{"compound": "a-InGaZnO4 at a low density of 5.53 g/cm³", "system": "O atom (bonded to 4 In; to 3 In and 1 Zn without the defect; 2.81 Å from the defect) at interstitial H (charge -1; as a hydroxyl; nearest metals Zn at 2.3 Å, In at 2.6 Å, Zn at 2.9 Å, In at 2.9 Å and Ga at 2.9 Å)", "method": "HSE06 on r²SCAN geometries", "remark": "such values missed their lab check; a learned potential made the glass; metals trap two of the electrons, and in HSE06 such forms are almost never as stable as charge +1", "¹⁷O NMR quadrupolar coupling parameter C_Q [MHz]": 2.43}